DFT-PBEsol predicts that V6YS8 (R-3) has a calculated band gap of 0.00 eV. DFT (r2SCAN) gives BaTiHO2 (P63/mmc) a calculated band gap of 0.00 eV.